[PET-OMat-S (machine-learned potential)] TiMoNiAl5 in Pmm2: incompressibility = 126 GPa
[PET-OMat-S (machine-learned potential)] Si13C in I-4m2: incompressibility = 95 GPa
[SevenNet-l3i5 (machine-learned potential)] PbPtO4 in P2/m: incompressibility = 84 GPa
[rigid-ion Morse (force field)] BaZnGe2O6 in R-3: incompressibility = 92 GPa
[r²SCAN] Na2InAlSe4 in I-4: incompressibility = 29 GPa
[PET-OMat-S (machine-learned potential)] Ga5ScN6 in Pmm2, on the lattice of Ga5AlN6: incompressibility = 201 GPa
[PBEsol] Zn3PbHg2S6 in P1: incompressibility = 62 GPa
[PET-OMAD-S+D3(BJ) (machine-learned potential)] BiSb5Te9 in P3m1: incompressibility = 47 GPa
[optPBE-vdW] ZnAl2SnN4 in I-42m: incompressibility = 160 GPa
[r²SCAN] Sc2PBi in P6_3/mmc: incompressibility = 80 GPa
[HSEsol] PbTa7O9 in P4/mmm: incompressibility = 254 GPa
[r²SCAN] AgTaO3 in Pm-3m, on the lattice of KTaO3: incompressibility = 203 GPa
[PBEsol] RhZn7 in Fm-3m: incompressibility = 125 GPa
[MACE-MPA-0 (machine-learned potential)] Ru4NiAl3 in P4/mmm: incompressibility = 203 GPa
[MACE-MPA-0 (machine-learned potential)] LaMnCuP2 in F222: incompressibility = 81 GPa
[PET-OMat-S (machine-learned potential)] ScCoCuSn in F-43m: incompressibility = 116 GPa
[MACE-MPA-0 (machine-learned potential)] Hf2VRu in P4/mmm, on the lattice of Hf2TaRu: incompressibility = 105 GPa
[PET-OMat-S (machine-learned potential)] Ti2TaFe in I4/mmm: incompressibility = 150 GPa
[SevenNet-0 (machine-learned potential)] Ni8In2Sb in C2/m: incompressibility = 143 GPa
[PET-OMat-S (machine-learned potential)] CdPb4Se5 in I4/mmm, with the lattice vectors of CdSn4Se5: incompressibility = 57 GPa
[PET-MAD-S 1.6 (machine-learned potential)] Ag2ZnSiS2Te2 in C2: incompressibility = 52 GPa
[SevenNet-0 (machine-learned potential)] La3ScPt4 in P4/mmm, with the lattice vectors of Ca3ScPt4: incompressibility = 135 GPa
[r²SCAN] Ir7Ga in Fm-3m: incompressibility = 343 GPa
[PET-OMat-S (machine-learned potential)] CoPd5 in Cmmm: incompressibility = 155 GPa